Simulation summary

Compound  Symmetry  Case  Method  Result
Ti7Bi  I4/mmm  +1.5% biaxial strain in the (110) plane  DFT (r2SCAN)  density of states within about 0.2 eV of the Fermi level 1.143 states/eV per atom; energy relative to the unstrained cell 5.022 meV/atom; mean in-plane stress, positive in tension 3.526 GPa
MgZrAu  P4/nmm  -  DFT (PBEsol)  density of states within about 0.2 eV of the Fermi level 0.351 states/eV per atom; shear modulus (Hill average) 40.67 GPa; Young's modulus (Hill average) 103.3 GPa; elastic constant C11 127.7 GPa; elastic constant C12 63.92 GPa; elastic constant C13 60.81 GPa